Q: What does r2SCAN+rVV10 give for the (010) surface of InNbO4 (P2/c)?
A: The semilocal ionisation energy is 7.25 eV and the semilocal electron affinity is 3.45 eV.